Calculated properties

Calculations on the (1 0 5) facet of Mn$_{2}$Pd$_{3}$ (space group I4/mmm, No. 139) with RPBE (remark: on (105), next to Mn and Pd) yield a dissociation barrier of adsorbed O$_{2}$ (RPBE) of 0.159 eV, a RPBE energy of O$_{2}$ fragments coadsorbed on neighboring sites of -2.54 eV and a RPBE energy of the O$_{2}$ dissociation transition state relative to the gas-phase molecule and clean surface of -1.23 eV.

Calculations on the (110) surface of Pd13Te3 (space group Fd-3m) with RPBE (remark: on the Pd4Te side of (110), next to Pd) yield a dissociation barrier of adsorbed O$_{2}$ (RPBE) of 0.337 eV, a RPBE energy of O$_{2}$ fragments coadsorbed on neighboring sites of -1.85 eV and a RPBE energy of the O$_{2}$ dissociation transition state relative to the gas-phase molecule and clean surface of -0.05 eV.

Calculations on the (01$\bar{1}$2) facet of L11 NiCu (space group R$\bar{3}$m, No. 166) with RPBE (remark: on (01−12), next to Cu and Ni) yield a dissociation barrier of adsorbed O$_{2}$ (RPBE) of 0.17 eV, a RPBE energy of O$_{2}$ fragments coadsorbed on neighboring sites of -2.02 eV and a RPBE energy of the O$_{2}$ dissociation transition state relative to the gas-phase molecule and clean surface of -0.803 eV.

Calculations on the (1 1 2) facet of Ag$_{8}$Zn$_{2}$Ga (space group C2/m, No. 12) with RPBE (remark: on (112), next to Ag, Ga and Zn) yield a dissociation barrier of adsorbed O$_{2}$ (RPBE) of 0.17 eV and a RPBE energy of O$_{2}$ fragments coadsorbed on neighboring sites of -2.47 eV.